Within r²SCAN, a Zn atom (with a share of the trapped electrons; neighbours O at 1.94 and 1.99 Å; nearest metal Zn at 2.38 Å; 1.77 Å from the defect) at an O vacancy (charge 0; the missing O was bonded to 4 Zn; nearest metals Zn at 1.8 Å, Zn at 1.8 Å, Zn at 1.9 Å, Zn at 3.0 Å and Ga at 3.3 Å) in amorphous Ga-Zn oxide (Ga:Zn = 1:1) (remark: a learned potential made the glass) is found to have an additional s electron count in the atom's sphere compared with its defect-free value of 0.12.
Within r²SCAN, an In atom (with a share of the trapped electrons; neighbours O at 2.12, 2.20 and 2.26 Å; nearest metal Ga at 2.88 Å; 1.81 Å from the defect) at an O vacancy (charge 0; the missing O was bonded to 2 In and 2 Ga; nearest metals In at 1.8 Å, Ga at 1.8 Å, In at 2.1 Å, Ga at 2.3 Å and Ga at 3.7 Å) in amorphous oxide of In and Ga in the atomic ratio 2:1 (remark: a learned potential made the glass) is found to have an additional s electron count in the atom's sphere compared with its defect-free value of 0.19.
A Ga atom (with a share of the trapped electrons; neighbours O at 1.91, 1.93 and 1.96 Å; nearest metal Zn at 2.55 Å; 1.65 Å from the defect) at an O vacancy with one H 2.5 Å away (charge -1; as H on metal; the missing O was bonded to 1 Ga and 2 Zn; the metals nearest to the vacant site are Zn at 1.3 Å, Ga at 1.7 Å, Ga at 2.8 Å, Zn at 2.9 Å and Zn at 3.4 Å) in non-crystalline In–Ga–Zn oxide with [In]:[Ga]:[Zn] = 1:3:6 was studied in r²SCAN (remark: a learned potential made the glass; metals trap two of the electrons, and in HSE06 such forms are almost never as stable as charge +1), where its additional s electron count in the atom's sphere compared with its defect-free value equals 0.11.
An In atom (with a share of the trapped electrons; neighbours O at 2.11, 2.15, 2.24 and 2.38 Å; nearest metal In at 3.15 Å; 2.01 Å from the defect) at an O vacancy (charge 0; the missing O was bonded to 4 In; nearest metals In at 2.0 Å, In at 2.1 Å, In at 2.3 Å, In at 2.8 Å and In at 3.4 Å) in In2O3 with an amorphous structure was studied in r²SCAN (remark: a learned potential made the glass; the structure isn't a minimum in HSE06; it may ionize in a larger cell), where its additional s electron count in the atom's sphere compared with its defect-free value equals 0.13.